First-principles data

Bi2Sc3SbO12 (P2/c) | r2SCAN+rVV10 | total magnetic moment per atom 0.0 μ_B/atom
CaNb3O6 (Immm) | r2SCAN | ρ 5.65 g/cc | decomposition energy (negative if stable) 12 meV atom⁻¹ | cohesive energy (E_coh) 6.72 eV per atom